Simulation summary

Pb2SnTiO6 [P4/mmm]
functional: SevenNet-l3i5 (machine-learned potential)
average volume per atom: 13 A^3/atom

Ta2Nb2CN3 [Cm], uniaxial strain ε = +3% along [100]
functional: PET-MAD-S 1.6 (machine-learned potential)
average volume per atom: 11 A^3/atom